DFT (r2SCAN) gives the (110) surface of Rh3B (Pnma) a work function φ of 5.12 eV.
DFT (r2SCAN) gives Pr3Si2 (111) (P4/mbm, #127) a work function φ of 3.47 eV.
DFT (PBEsol) predicts that HfTaN (110) (P4/nmm, #129) has a work function φ of 3.89 eV.
r²SCAN+rVV10 predicts that Zr2PS2 (0001) (R-3m, #166) has a work function φ of 5.59 eV.
DFT (r2SCAN) predicts that B2 LaMg (210) has a work function φ of 2.94 eV.
DFT (r2SCAN) predicts that the (001) surface of Sc2Mo (Cmcm) has a work function φ of 2.83 eV.
DFT (r2SCAN) gives Sr2GaN (010) (Pnma, #62) a work function φ of 2.44 eV.
DFT (r2SCAN) gives tetragonal tungsten monoboride (110) a work function φ of 4.72 eV.
DFT (r2SCAN) predicts that the (001) surface of ZrRhCu (Pnma) has a work function φ of 4.33 eV.
DFT (r2SCAN) gives the (20-21) surface of CaNi5 (P6/mmm) (no spin) a work function φ of 3.85 eV.
DFT (r2SCAN) gives the (31-3) surface of Pd5Au5In2 (C2/m) a work function φ of 4.91 eV.
DFT-LDA predicts that the (041) surface of HoGeSi (Cmcm) has a work function φ of 4.49 eV.
DFT (r2SCAN) gives Ta4ZnB (112) (P4/mcc, #124) a work function φ of 3.89 eV.
DFT (r2SCAN) predicts that V5P3N (11-22) (P63/mcm, #193) has a work function φ of 4.33 eV.
DFT (r2SCAN) predicts that RhAlSi (010) (P21/m, #11) has a work function φ of 4.86 eV.
DFT (r2SCAN) gives La2Pd4Al3 (041) (Cmce, #64) a work function φ of 3.43 eV.
DFT (r2SCAN) predicts that CuAl2-type iron hemiboride (111) has a work function φ of 4.31 eV. Experimentally, Fe2B (I4/mcm) has a work function of 3.3 eV.
DFT (r2SCAN) gives Zr5Hg3 (110) (I4/mcm, #140) a work function φ of 3.92 eV.
DFT (r2SCAN) gives TiV2B4 (110) (Immm, #71) a work function φ of 4.41 eV.
DFT (r2SCAN) predicts that Zr8N5 (111) (C2/m, #12) has a work function φ of 3.17 eV.
r²SCAN+rVV10 predicts that Sc5SbAs2 (011) (Pnma, #62) has a work function φ of 3.85 eV.
DFT (PBEsol) predicts that MoTe (11-20) (P63/m, #176) has a work function φ of 4.87 eV.
DFT (r2SCAN) gives the (101) surface of Ti2Ta3B6 (Cmmm) a work function φ of 4.26 eV.
DFT (r2SCAN) gives Li2CuZn2 (01-15) (R-3m, #166) a work function φ of 3.91 eV.
DFT (r2SCAN) gives Ti2VC2 (0001) (R-3m, #166) a work function φ of 3.94 eV.
DFT (r2SCAN) predicts that the (01-13) surface of Zr2N (P-3m1) has a work function φ of 3.39 eV.
DFT (r2SCAN) predicts that the (31-1) surface of HfTiC (C2/m) has a work function φ of 3.63 eV.
DFT (r2SCAN) predicts that Zr2Ta3Ge4 (010) (Pnma, #62) has a work function φ of 4.62 eV.
r²SCAN+rVV10 predicts that ScTi2N2 (001) (Immm, #71) has a work function φ of 2.62 eV.
DFT (r2SCAN) predicts that Fe7Ni2 (12-33) (P-3m1, #164) has a work function φ of 4.19 eV.
DFT (r2SCAN) gives C14 YMg2 (11-20) (P63/mmc, #194) a work function φ of 3.64 eV.
DFT (r2SCAN) gives Ta4Nb4Mo (100) (I4/mmm, #139) a work function φ of 3.65 eV.